Within rev-vdW-DF2, AuInPd (space group F-43m) is found to have a D(E) averaged from about 0.4 eV below to about 0.4 eV above EF of 0.459 states/eV per atom. Within BLYP+SOC, Co₆LuScTi₄ (space group I4/mmm) is found to have a D(E) averaged from about 0.4 eV below to about 0.4 eV above EF of 0.942 states/eV per atom, a max. atomic spin moment ms of 0.773 μ_B and a maximum absolute m_orb over all atomic sites of 0.036 μ_B.